DFT results

MACE-MPA-0 (machine-learned potential) gives ZnMgCd2S2Se2 (space group P3m1, No. 156) (1:1 superlattice) an elastic stiffness coefficient c44 of 14.42 GPa, a ν_VRH of 0.344, a speed of sound (longitudinal, polycrystalline) of 4.077 km/s, a shear sound speed (polycrystalline) of 1.989 km/s and a Debye temperature from elastic constants of 224.9 K. MACE-MPA-0 (machine-learned potential) gives ReW3 (space group P42/mmc, No. 131) an elastic stiffness coefficient c44 of 74.68 GPa, an ω_max(Γ) of the simulation cell of 221.2 cm⁻¹, a ν_VRH of 0.366, a speed of sound (longitudinal, polycrystalline) of 4.881 km/s, a shear sound speed (polycrystalline) of 2.240 km/s and a Debye temperature from elastic constants of 298.2 K. In the lab, W0.75Re0.25 (alloy, A2 (bcc), Im-3m) shows a Debye temperature of 351 K (calorimetric, low-temperature limit). SevenNet-0 (machine-learned potential) predicts that LaLu2AlO6 (space group R3) has an elastic stiffness coefficient c44 of 59.50 GPa, an ω_max(Γ) of the simulation cell of 626.9 cm⁻¹, a ν_VRH of 0.325, a speed of sound (longitudinal, polycrystalline) of 5.505 km/s, a shear sound speed (polycrystalline) of 2.806 km/s and a Debye temperature from elastic constants of 395.5 K. PET-OMat-S (machine-learned potential) gives MgHgS2 (space group P63mc, No. 186) an elastic stiffness coefficient c44 of 15.98 GPa and an ω_max(Γ) of the simulation cell of 361.8 cm⁻¹. MACE-MPA-0 (machine-learned potential) predicts that NiCoFe (space group P3m1, No. 156) has an elastic stiffness coefficient c44 of 60.52 GPa. PET-OMAD-S (machine-learned potential) gives ZnAuY (space group I4mm, No. 107) an elastic stiffness coefficient c44 of 19.33 GPa and an ω_max(Γ) of the simulation cell of 193.2 cm⁻¹. MACE-MPA-0 (machine-learned potential) gives Ni2GeAl (space group P4/mmm, No. 123) (remark: doubtful: it relaxed to a cell whose proportions differ from the given one's by over 8%) an elastic stiffness coefficient c44 of 52.44 GPa and an ω_max(Γ) of the simulation cell of 291.7 cm⁻¹. PET-OMat-S (machine-learned potential) predicts that In2EuGe2 (space group P4mm, No. 99) has an elastic stiffness coefficient c44 of 11.95 GPa and an ω_max(Γ) of the simulation cell of 205.4 cm⁻¹. PET-MAD-S 1.6 (machine-learned potential) gives ThNBr (space group P4/nmm) an elastic stiffness coefficient c44 of 30.66 GPa, a ν_VRH of 0.204, a speed of sound (longitudinal, polycrystalline) of 3.564 km/s, a shear sound speed (polycrystalline) of 2.174 km/s and a Debye temperature from elastic constants of 255.8 K. SevenNet-0 (machine-learned potential) predicts that AgNaTe (space group P4/nmm, No. 129) has an elastic stiffness coefficient c44 of 5.82 GPa and an ω_max(Γ) of the simulation cell of 123.6 cm⁻¹. MACE-MPA-0 (machine-learned potential) predicts that In2NaLiO2 (space group P4/mmm) (1 + 1 superlattice) has an elastic stiffness coefficient c44 of 26.47 GPa. MACE-MPA-0 (machine-learned potential) gives AlGaScInO6 (space group R3, No. 146) (1:1 superlattice) an elastic stiffness coefficient c44 of 77.12 GPa, an ω_max(Γ) of the simulation cell of 647.5 cm⁻¹, a ν_VRH of 0.308, a speed of sound (longitudinal, polycrystalline) of 7.353 km/s, a shear sound speed (polycrystalline) of 3.875 km/s and a Debye temperature from elastic constants of 581.8 K. PET-OMat-S (machine-learned potential) predicts that CrTiN2 (space group P4/mmm, No. 123) has an elastic stiffness coefficient c44 of 104.8 GPa, a ν_VRH of 0.243, a speed of sound (longitudinal, polycrystalline) of 8.246 km/s, a shear sound speed (polycrystalline) of 4.806 km/s and a Debye temperature from elastic constants of 756.4 K. MACE-MPA-0 (machine-learned potential) gives Ni7Si4 (space group P-6m2, No. 187) an elastic stiffness coefficient c44 of 50.86 GPa and an ω_max(Γ) of the simulation cell of 398.8 cm⁻¹. PET-OMat-S+D3(BJ) (machine-learned potential) gives MoSTe (space group R3m, No. 160) an elastic stiffness coefficient c44 of 14.15 GPa and a ν_VRH of 0.285. PET-OMat-S (machine-learned potential) gives CdPb3Se2S2 (space group R-3m, No. 166) (4:4 superlattice) an elastic stiffness coefficient c44 of 23.34 GPa, a ν_VRH of 0.354, a speed of sound (longitudinal, polycrystalline) of 3.173 km/s, a shear sound speed (polycrystalline) of 1.510 km/s and a Debye temperature from elastic constants of 168.9 K.